Calculated properties

compound  space group  case  method  density of states within about 0.4 eV of the Fermi energy [states/eV per atom]
VTa2C2Si  I4mm  neutral Si_Ta (5-fold site), cell size N_atoms = 30  r²SCAN+SOC  0.360
ZnPtSrBa  R3m  neutral Sr_Pt, cell size N_atoms = 28  HISS  0.656